Simulation summary

optB88-vdW run on cubic Laves phase NbCr2 (remark: doubtful: it includes the strain energy of another functional's geometry) finished: energy of formation = -0.02 eV/atom; vs lab value: formation enthalpy -5 kcal/mol, or -0.0723 eV/atom (298 K)
SevenNet-l3i5 (machine-learned potential) run on 9M-barium iridium trioxide finished: energy of formation = -1.60 eV/atom
DFT (PBEsol) run on HgGeS [P3m1, trigonal] finished: energy of formation = -0.13 eV/atom
HSE06 hybrid DFT run on Pt7Cu4 [P-1] (remark: doubtful: it includes the strain energy of another functional's geometry) finished: energy of formation = -0.16 eV/atom